Ge(C2H3O2)2(OH)3⁻ (aq), trigonal bipyramidal, singlet, ligand bound by 2 carboxyl O; ligand, in any protonation state: acetate by B3LYP-D4/C-PCM with 12 explicit outer waters → mean germanium–carboxyl oxygen bond length 1.960 Å, average Ge–OH bond length 1.794 Å, number of hydrogen bonds donated to outer-sphere water molecules 2, count of accepted hydrogen bonds from outer-sphere water 7